First-principles data

With rev-vdW-DF2 with HSE06 band edges, we obtain for ruthenium replacing zinc (RuZn) in zincblende zinc telluride (with the pure elements as reservoirs) (remark: not checked against measurements) a midgap formation energy of 3.09 eV and a ground-state defect charge for E_F − E_V = E_g/2 of 0.00 e.